Simulation summary

formula  space group  method  result
La6AsO12  No. 148  r2SCAN meta-GGA  La 5d orbital occupancy per atom 1.1; mean energy of the filled lanthanum 5d states measured from the Fermi level -1.91 eV; La 4f orbital occupancy per atom 0.2; mean energy of the filled lanthanum 4f states measured from the Fermi level -0.97 eV; As 4s orbital occupancy per atom 0.7; mean energy of the filled arsenic 4s states measured from the Fermi level -8.30 eV
Sc5GeTe4  No. 87  r2SCAN meta-GGA  Sc 3d PDOS at EF (states/eV/Sc atom) 1.13; Ge 4s PDOS at EF (states/eV/Ge atom) 0.003; Ge 4p PDOS at EF (states/eV/Ge atom) 0.056; Te 5s PDOS at EF (states/eV/Te atom) 0.005; Te 5p PDOS at EF (states/eV/Te atom) 0.062
C18H14N2  No. 15  r²SCAN+rVV10  formation energy from the elements 0.1 eV per atom
CrRh4Pt4  I4/mmm  r2SCAN meta-GGA  perceptual lightness L* 88; a* value 1; yellowness (b*) 1; colour coordinate C* (CIELAB) 2